Computed values

| compound | space group | theory | E_f [eV per atom] |
|---|---|---|---|
| Mg2Ta2Sc | I4/mmm | SevenNet-0 (machine-learned potential) | 0.23 |